DFT results

Calculations on Y3Bi2S in No. 164 with r2SCAN yield an a-axis lattice constant of 4.279 Å and a lattice parameter c of 10.54 Å.

With r²SCAN+SOC, we obtain for the (010) surface of HfPd6Zn5 in Cmmm (12.0 Å film) (remark: doubtful) a density of states within about 0.2 eV of the Fermi energy of 0.530 states/eV per atom.

Calculations on a thin (100)-oriented layer of Pb4CdTe5 (about 8 Å thick ({322} on the underlying cubic axes)) with WC yield an electron affinity (EA) of 4.10 eV.

Calculations on O on the C site (O_C) in Ti2AlC MAX phase in No. 194 (1 in 8) with vdW-DF2 (remark: doubtful: it includes the strain energy of another functional's geometry) yield a substitutional energy of -3.59 eV.

Calculations on Ce2U2B3C5 in No. 25 with r2SCAN (remark: doubtful: the cell and its end members may not have kept one structure) yield a mixing energy relative to U4B3C5 and Ce4B3C5 in the Pmm2 structure of 4.318 meV/atom.

With r²SCAN+SOC, we obtain for a neutral missing Pd atom (V_Pd) in Ta3Pd in No. 223 (32-atom cell, Pd-rich) (remark: doubtful: it includes the strain energy of another functional's geometry) a defect formation energy of 4.14 eV.

Calculations on the (100) surface of MoIr2 in Pnma (4.8 Å film) with r²SCAN+SOC (remark: doubtful: it includes the strain energy of another functional's geometry) yield a surface energy of 2.92 J m⁻².

With MACE-MPA-0 (machine-learned potential), we obtain for Al on the Ge site (Al_Ge) (6-fold site) in BaGe7P12 in No. 148 (1 in 14) a substitutional energy of -0.90 eV.